{"formula": "bare, unpassivated (100) TiN", "case": "Ta atom (bonded to 5 F, and to N of the surface) of intact adsorbed TaF5, coverage 0.86 per nm²", "xc": "r2SCAN+rVV10", "minimum Ta–F bond length [Å]": 1.90, "largest bond length d(Ta–F) [Å]": 1.97, "Ta–N bond length to the surface [Å]": 2.03, "vertical offset Δz from the highest non-H atom of the pre-adsorption surface [Å]": 2.1}